- Pt2LaMg2 in Fmmm: DFT (PBEsol) density of states within about 0.4 eV of the Fermi energy 0.488 states/eV per atom, G_H 23.09 GPa, E_VRH 63.94 GPa, VRH Poisson's ratio 0.384, aggregate compressional wave velocity V_P 3.642 km s⁻¹, polycrystalline transverse sound velocity 1.578 km s⁻¹